DFT results

We ran r2SCAN+rVV10 on cubic NbC(100)/tetragonal TiAl3(001) and found that its separation work is 2.84 J/m^2, its shortest distance across the interface is 2.14 angstrom and its ΔΦ (NbC relative to TiAl3) is -0.65 eV.

When the Mg0.375Hg0.625Se/Hg0.1875Mg0.8125S0.0625Se0.9375 interface, pseudomorphic on InP(001) is calculated with HSE06 + spin-orbit coupling, the ΔEc (Hg0.1875Mg0.8125S0.0625Se0.9375 relative to Mg0.375Hg0.625Se) is 0.908 eV, the ΔEv (Mg0.375Hg0.625Se relative to Hg0.1875Mg0.8125S0.0625Se0.9375) is 0.652 eV, the calculated Eg(Hg0.625Mg0.375Se) is 0.893 eV and the calculated Eg(Hg0.1875Mg0.8125S0.0625Se0.9375) is 2.453 eV.

When cubic CuBr(100) covered by tetragonal ZnSiAs2(100), lattice match 2 is calculated with r2SCAN+rVV10 (remark: this method missed its lab check), the ΔEv (ZnSiAs2 relative to CuBr) is -0.65 eV and the ΔEc (ZnSiAs2 relative to CuBr) is -0.19 eV.

We ran r2SCAN+rVV10 on bcc Nb(110)/rhombohedral ZnSnO3(11-20) and found that its shortest distance across the interface is 2.06 angstrom and its interfacial dipole is -0.66 eV.